First-principles data

When the orthorhombic MoWI₄(311) surface (space group Cmc2₁, orthorhombic) is calculated with r²SCAN (remark: may be polar), the surface energy is 0.11 J/m². We ran r2SCAN+D4 on NbSiTe (space group P4/nmm) and found that its net magnetic moment is 0.00 μB per atom. We ran r²SCAN on LiBi2 (space group Pnnm) and found that its width of the hyperbolic range of photon energy is 0.26 eV, its chroma C* is 5, its lightness L* is 81, its redness a* is -5, its yellowness b* is 0.0 and its least plasma energy over polarisations is 2.94 eV. When trigonal Hf₁₈MgLi₅N₂₄ (space group P3̄m1, trigonal) is calculated with PBEsol, the density is 11.42 g/cm³, the energy above competing phases is 16 meV/atom and the states at Fermi level is 0.13 per eV per atom. We ran HSE06 on orthorhombic Al₄O₉B₂ (space group Cmc2₁, orthorhombic) and found that its calculated least direct gap is 6.80 eV, its density is 3.05 g/cm³ and its energy above competing phases is 56 meV/atom. When MgMnNi4SnGe (space group F-43m) is calculated with r²SCAN, the largest atomic moment is 3.68 μB, the magnetisation is 0.49 T, the size of the spin polarisation at Fermi level is 20 % and the lead of parallel spins over the best other order is 19 meV per magnetic atom. When monoclinic Ta₄SnO₁₁ (space group P2/c, monoclinic) (temperature: 300) is calculated with HSE06, the lattice thermal conductivity along c at 300 K by the Boltzmann equation in HSE06 is 5.05 W/(m K). We ran r²SCAN on rhombohedral W₂NaN₃ (space group R3̄m, rhombohedral) and found that its formation energy is -0.59 eV per atom. When orthorhombic Sn₂SeS (space group Pmc2₁, orthorhombic) is calculated with HSE06, the volume is 26.7 Å³ per atom. We ran r2SCAN+U on orthorhombic AlCoMgO₄ (space group Imma, orthorhombic) and found that its density is 4.38 g/cm³ and its energy above competing phases is -4 meV/atom. We ran r2SCAN+U on orthorhombic FeSbO₄ (space group Cmmm, orthorhombic) (temperature: 300) and found that its share of the heat-carrying phonons' scattering that is by four-phonon collisions at 300 K by the Boltzmann equation in r2SCAN+U is 4.1 % and its free path beyond which half of the heat is carried at 300 K by the Boltzmann equation in r2SCAN+U is 57.6 nm. When orthorhombic AlScMg₁₂Li₂O₁₆ (space group Pmmm, orthorhombic) is calculated with r2SCAN+rVV10, the density is 3.58 g/cm³, the energy above competing phases is 22 meV/atom and the cohesive energy is 5.49 eV/atom. We ran r2SCAN+rVV10 on monoclinic BeCs₂GeTe₄ (space group C2/c, monoclinic) and found that its lattice thermal conductivity in its best direction at 300 K by the Boltzmann equation in r2SCAN is 0.66 W/(m K). We ran r²SCAN on orthorhombic ScSbO₃ (space group Pnma, orthorhombic) and found that its shear modulus is 71 GPa and its Young's modulus is 182 GPa. When CuPtO2 (space group I-4m2) (temperature: 300, grain: 50) is calculated with r2SCAN+U (remark: without scattering by spins), the mean lattice thermal conductivity with one isotope of each element at 300 K by the Boltzmann equation in r2SCAN+U is 23.31 W/(m K). We ran HSE06 on monoclinic TiNiCa₂O₅ (space group P2₁/m, monoclinic) and found that its calculated least direct gap is 3.56 eV. When monoclinic Sc(C₂H₃O₃N₂)(OH)F (space group P2₁, monoclinic) is calculated with HSE06, the calculated band gap is 6.09 eV. When NaZnSnSb (space group P212121) (temperature: 300) is calculated with derived from AMSET without the carriers' screening of phonons (r2SCAN's bands fitted to HSE06's, with spin-orbit coupling), and from the phonons' Boltzmann equation (r2SCAN), the peak figure of merit with holes at 600 K for the lattice scaled from 300 K is 1.05. We ran AMSET (r2SCAN's bands fitted to HSE06's, with spin-orbit coupling) on BaB2Se6 (space group Cmce) (temperature: 300, bands: hse06, carriers: holes, doping: 19) and found that its mobility of holes at 300 K by AMSET is 9 cm²/(V s), its mobility of holes at 300 K by AMSET along the second-best axis is 7 cm²/(V s), its share of polar phonons in the pure crystal's scattering of holes at 300 K is 99 %, its rate at which polar phonons scatter holes in the pure crystal at 300 K is 274.0 per ps, its mobility with 10¹⁹ holes per cm³ at 300 K by AMSET is 26 cm²/(V s) and its conductivity with 10¹⁹ holes per cm³ at 300 K by AMSET is 42 S/cm. When rhombohedral BiCu₃La₃Sb₃ (space group R3c, rhombohedral) is calculated with HSE06, the calculated band gap is 0.52 eV. We ran r²SCAN on monoclinic InSbO₄ (space group P2₁/c, monoclinic) and found that its calculated band gap is 1.68 eV. We ran r²SCAN on hexagonal GaIn₇Se₈ (space group P6₃mc, hexagonal) and found that its volume is 30.2 Å³ per atom. We ran r²SCAN on the tetragonal Re₂MgSr₂NaO₉(001) surface (space group P4/mmm, tetragonal) and found that its surface energy is 1.17 J/m². When K2PdPt3S6 (space group R-3m) is calculated with optB86b-vdW, the net magnetic moment is 0.00 μB per atom.